Computed values

With PBEsol, we obtain for Zr3Al3C5 in P63/mmc (-1.2% biaxial strain in the (11-20) plane) a strain along the (112̄0) plane normal of 0.638 %.
With PBE, we obtain for hexagonal Mg₂Ni (-1.2% equibiaxial strain in (112̄0)) a strain along the (112̄0) plane normal of 0.872 %.
Calculations on ZnHfO₃ in R3c, no. 161 (+1% equibiaxial strain in (112̄0)) with PBE yield a strain along the (112̄0) plane normal of -0.787 %.
Calculations on YLuO3 in P3m1 (+1% biaxial strain in the (11-20) plane) with PBE yield a strain along the (112̄0) plane normal of -0.933 %.
With LDA, we obtain for 2H-InAs (+1.2% equibiaxial strain in (112̄0)) a strain along the (112̄0) plane normal of -0.923 %.
With PBEsol, we obtain for ferroelectric LiTaO₃ in R3c, no. 161 (-2.4% equibiaxial strain in (112̄0)) a strain along the (112̄0) plane normal of 1.397 %.
Calculations on w-BN in P63mc (-0.8% biaxial strain in the (11-20) plane) with PBEsol yield a strain along the (112̄0) plane normal of 0.176 %.
Calculations on ordered ZrW₀.₅Mo₁.₅N₃ in P3m1, no. 156 (-2% equibiaxial strain in (112̄0)) with r2SCAN yield a strain along the (112̄0) plane normal of 1.632 %.